Calculated properties

crystal; theory; energy difference for the hop (final minus initial) [eV]; migration barrier height ΔEm [eV]
P hopping along C(for Si³⁺)-O-Si⁴⁺ at a Si(110)/SiO2 interface, model A (across 19: Si-O-Si 143°) at +4.4% strain; PET-MAD (a learned potential); 3.45; 4.08
Si hopping along Si¹⁺-O-C(for Si⁴⁺) at a Si(110)/SiO2 interface, model A (across 8: Si-O-Si 135°); PET-MAD (a learned potential); -1.91; 0.0454
Ge hopping along Si⁰-Si¹⁺-O at a Si(110)/SiO2 interface, model D (entry 50: Si-Si 2.33 Å, Si-O-Si 149°) at +3.0% strain; PET-MAD (a learned potential); 0.0306; 1.01
phosphorus diffusion via Si¹⁺–O–Si²⁺ at a rough SiO2/Si(001) interface (across 19, ∠Si–O–Si = 146°); r2SCAN (CP2K, on a learned potential's structure); 0.525; 0.525